Calculated properties

Within rev-vdW-DF2, the reaction SiHOH* → OH* + SiH* on Ru(0001) (remark: the barrier may be far too high, as the path may not begin at the reactant's lowest pose) is found to have a breaking O-Si bond distance at the TS of 2.41 angstrom, an abs(ν_imag) at the TS, rigid slab of 51 cm⁻¹, a net atomic Bader charges summed over the adsorbate in the transition state of 0.07 e and a ΔE_ZPE‡ for the forward reaction of 0.01 eV.